Calculated properties

r2SCAN+U gives NiScO(BO₃) (Pmc2₁, No. 26) a computed minimum direct energy gap of 3.44 eV.

hybrid DFT (HSE06) gives Rb₂Sc₂PaSe₆ (C2/m, No. 12) a computed minimum direct energy gap of 1.85 eV.

hybrid DFT (HSE06) gives Tl2FeRhO6 (R3) a computed minimum direct energy gap of 1.25 eV.

hybrid DFT (HSE06) predicts that Sr2Si2O5(OH)2·H2O (Fdd2) has a computed minimum direct energy gap of 6.80 eV and a computed band gap with SOC of 6.80 eV.

hybrid DFT (HSE06) gives Mn₃O₂F₄ (P4₂/mnm, No. 136) a computed minimum direct energy gap of 3.13 eV.

hybrid DFT (HSE06) gives Gd(OH)S (P2₁/m, No. 11) a computed minimum direct energy gap of 4.16 eV.

r2SCAN+rVV10 gives Tl₅AsS₄ (C2/m, No. 12) a computed minimum direct energy gap of 0.37 eV and a computed band gap with SOC of 0.28 eV.

DFT (r2SCAN) predicts that RbLiThO₃ (Cmcm, No. 63) has a computed minimum direct energy gap of 4.59 eV and a computed band gap with SOC of 4.15 eV.